Simulation summary

1. monoclinic Ba$_{4}$Ag$_{2}$O(010) [P2$_{1}$/m], film 11.7 angstroms in thickness: r2SCAN+rVV10 (remark: doubtful: it includes the strain energy of another functional's geometry) γ$_{surf}$ 0.46 J/m2
2. BaCu2O4 [I41/a], Cl substituting for O, 1 in 16: r2SCAN total spin moment per cell 1 μB, largest local spin magnetic moment μ$_{spin}$ 0.410 μB